Compound  Symmetry  Method  Mean bond length between the Ga site and its 9 nearest neighbours [Å]
Ni3PdPt4Ga4  Cm  r2SCAN  2.615